DFT results

r²SCAN predicts that Ra2YAuO6 in Fm-3m has a volume of 15.2 A^3/atom.
r²SCAN gives Ti4Cu2Al3B10 in Cmmm (spin-unpolarized) a ρ_calc of 4.70 g/cm3, an atomisation energy per atom of 5.94 eV atom⁻¹ and a D(EF) of 0.162 per eV per atom.
GGA-PBE predicts that EuRu4B4 in P42/nmc has a maximum on-site magnetic moment of 6.43 Bohr magnetons, a μ0M of 0.00 T, an absolute value of the spin polarization at EF of 0.0 % and an energy of the lowest non-ferromagnetic order relative to the ferromagnetic state of -1 meV per magnetic atom.
r²SCAN gives Ca(OH)Cl in P63mc an E_form of -2.35 eV atom⁻¹.
HSEsol predicts that SrMgZnN2 in P3m1 has a total magnetic moment per atom of 0.00 μ_B/atom.
Measurements on SrH2 (orthorhombic, Pnma) find a density of 3.26 g/cm³. HSEsol predicts that strontium dihydride in R-3m has a calculated lowest direct bandgap of 3.30 eV, a ρ_calc of 3.17 g/cm3 and an energy above the lowest-energy combination of other phases of 85 meV per atom.
GGA-PBE gives Fe3GaAs in P-6m2 an E_form of -0.02 eV atom⁻¹.
r2SCAN+U gives Rb2NaMnO4 in P21/m a ρ_calc of 3.76 g/cm3.
r²SCAN predicts that ScWC2 in P63/mmc has an E_form of -0.46 eV atom⁻¹.
r²SCAN gives LiCaP in P63/mmc a G of 45 GPa and an E of 106 GPa.
r2SCAN+U predicts that NaFeSn2O6 in Pm has a volume of 12.3 A^3/atom.
r²SCAN predicts that Ce3Co8P6 in Cmmm has a total magnetic moment per atom of 0.09 μ_B/atom.
r²SCAN predicts that KMoCl4 in R3 has a ρ_calc of 2.67 g/cm3, an energy above the lowest-energy combination of other phases of 11 meV per atom and an atomisation energy per atom of 3.52 eV atom⁻¹.
r2SCAN+rVV10 predicts that Bi2HgTe3 in R-3m has a volume of 35.0 A^3/atom.
r²SCAN predicts that CsPb in P42/nnm has a ρ_calc of 4.51 g/cm3 and an atomisation energy per atom of 1.97 eV atom⁻¹.
r²SCAN gives Mg2ZnF6 in P42/mnm a calculated band gap of 6.27 eV.
r²SCAN predicts that Rb2LiVO4 in I-4 has a total magnetic moment per atom of 0.00 μ_B/atom.
r²SCAN gives Ba2AuBi in Fm-3m a volume of 36.4 A^3/atom.
r²SCAN predicts that Pb2SnS4 in Pbam has a ρ_calc of 5.98 g/cm3, an energy above the lowest-energy combination of other phases of 6 meV per atom and an atomisation energy per atom of 3.53 eV atom⁻¹.
an optimally tuned hybrid (PBE-based, with a spin-orbit correction) predicts that 3R-copper(I) gallium oxide has a calculated lowest direct band gap minus fundamental band gap from the optimally tuned hybrid of 1.36 eV.
r2SCAN+rVV10 predicts that Pb5Ti2O9 in Imm2 has an E_form of -2.04 eV atom⁻¹.
In the lab, FePS (P21/c) shows a density of 4.84 g/cm³ (arsenopyrite type, 298 K, X-ray density). r²SCAN predicts that FePS in P21/c has a ρ_calc of 4.99 g/cm3, an energy above the lowest-energy combination of other phases of -22 meV per atom and an atomisation energy per atom of 4.17 eV atom⁻¹.
r2SCAN+U+rVV10 gives Co2MnO4 in Imma a ρ_calc of 5.62 g/cm3.
r²SCAN gives MgCu2Be3 in P6/mmm an E_form of -0.07 eV atom⁻¹.
HSE predicts that TlVCl3 in P63/mmc has a calculated band gap of 3.48 eV.
GGA-PBE gives NaLi4F5 in C2/m a calculated lowest direct bandgap of 7.72 eV.
r²SCAN gives Tl3SbS3 in R3m a volume of 29.0 A^3/atom.
r2SCAN+rVV10 predicts that Na3Al7P8 in P3m1 has a volume of 21.1 A^3/atom.
optB86b-vdW gives PdTa2Se6 in C2/m a volume of 22.2 A^3/atom.
r2SCAN+rVV10 gives HgAuBr3 in Cc an E_form of -0.30 eV atom⁻¹.
r2SCAN+rVV10 gives CsAg4BaTe4 in P4/mmm an E_form of -0.69 eV atom⁻¹.
GGA-PBE predicts that K3Si2F11 in I4/mmm has a ρ_calc of 2.53 g/cm3, an energy above the lowest-energy combination of other phases of 8 meV per atom and an atomisation energy per atom of 4.67 eV atom⁻¹.